At the DD-PBE0 on HSE06 geometries level, the Zn_Ga–Zn_Ga complex in monoclinic InGaZnO₄ [#10] (Ga and Zn ordered in rows, charge 0, spin 1, about C2h symmetry) shows a total net spin on gallium atoms of 0.00 electrons, a total net spin on indium atoms of -0.01 electrons, a total net spin on oxygen atoms of 1.97 electrons and a total net spin on zinc atoms of 0.03 electrons. At the r2SCAN+rVV10 level, a C atom (in a molecule with no bond to the surface; bonded to H and 2 O) of intact adsorbed HCOOH on hydroxylated α-cristobalite SiO₂(101) (single silanols, 4.9 OH/nm²) (coverage 0.61 per nm²) shows a C–H bond length of 1.10 Å, a smallest bond length d(C–O) of 1.22 Å, a longest C-O bond distance of 1.30 Å and a perpendicular height above the outermost heavy atom of the adsorbate-free substrate of 1.7 Å.